1. Na2CuF4 in #14: r²SCAN+rVV10 total magnetic moment per atom 0.1 Bohr magnetons per atom
2. CuAl2Cl7 in Cc: r²SCAN+rVV10 ΔH_f -1.6 eV per atom